Calculated properties

[r2SCAN] cubic rocksalt (B1) Al0.75Sc0.25N with 8.33% lutetium substitution on the cation sublattice, σ = 0, single SQS configuration, Al32Sc12Lu4N48 (remark: not checked against measurements): lattice constant a = 4.246 Å
[LDA] wurtzite-structure Zn0.67Mg0.33O with 12.5% cation-site occupancy by yttrium and 6.25% charge-compensating metal-site vacancies, σ = 0, single SQS configuration, Zn23Mg16Y6O48 (remark: not checked against measurements): lattice constant a = 3.302 Å, c-axis lattice parameter = 4.947 Å
[r2SCAN] polar orthorhombic (Pca21) ZrO2, (001) film at -2% biaxial strain (remark: not checked against measurements): lattice constant a = 5.180 Å, unit-cell parameter b = 4.970 Å, c-axis lattice parameter = 5.164 Å
[HSE06] La-substituted wurtzite Al0.75Sc0.25N (4.17% cation-site substitution), σ = 0, single SQS configuration, Al34Sc12La2N48 (remark: not checked against measurements): lattice constant a = 3.254 Å, c-axis lattice parameter = 5.058 Å
[LDA] GaN, layered hexagonal, buckling suppressed by constraint, Lu dopant on 50% of cation sites, σ = 0, single SQS configuration, Ga24Lu24N48 (remark: not checked against measurements): lattice constant a = 3.582 Å, c-axis lattice parameter = 4.622 Å
[RPBE] NiTe in R-3m (remark: without dispersion, so weakly bound layers or chains may lie too far apart): lattice parameter a (hexagonal setting) = 3.931 Å, lattice parameter c (hexagonal setting) = 21.478 Å
[LDA] wurtzite AlN with B on 12.5% of the cation sites and Gd on 12.5% of the cation sites, stress-free, one quasi-random Al36B6Gd6N48 cell (remark: not checked against measurements): lattice constant a = 3.147 Å, c-axis lattice parameter = 4.972 Å
[r2SCAN] HfRhSn in P-62m: a = 7.338 Å, c-axis lattice parameter = 3.605 Å; vs measured: a = 7.318, c = 3.577 Å (Fe2P type)
[PBEsol] wurtzite AlN co-doped with Mg (16.7% of cation sites) and Ta (8.33% of cation sites), (0001) film, ε_xx = ε_yy = 0%, single SQS cell (Al36Mg8Ta4N48) (remark: not checked against measurements): lattice constant a = 3.189 Å, c-axis lattice parameter = 5.030 Å
[LDA] wurtzite Al0.67Sc0.33N with Mg on 2.08% of the cation sites and O on 2.08% of the anion sites, stress-free, one quasi-random Al31Sc16MgN47O cell (remark: not checked against measurements): lattice constant a = 3.252 Å, c-axis lattice parameter = 4.908 Å
[r2SCAN] D022 NbGa3: a = 3.791 Å, c-axis lattice parameter = 8.721 Å; vs measured: a = 3.78, c = 8.71 Å (D022)
[r2SCAN] LaNi2Si2 in I4/mmm: a = 4.097 Å, c-axis lattice parameter = 9.702 Å; vs measured: a = 4.111, c = 9.69 Å (BaAl4 type)